DFT results

Task: estimate the DD-PBE0 on HSE06 geometries result for Be on Al's site next to a vacancy of N in wurtzite AlN (P63mc) (charge -1, spin 1/2, about Cs symmetry, nucleus: N with 4 Al at 1.87 to 1.92 Å, 3.66 Å from the atom with the most spin, mean of 2 alike).
Answer: isotropic ¹⁴N hyperfine coupling a 3.47 MHz, axial ¹⁴N hyperfine coupling b (A∥ = a + 2b) 0.54 MHz and net spin on the atom (in its Voronoi cell) 0.013 electrons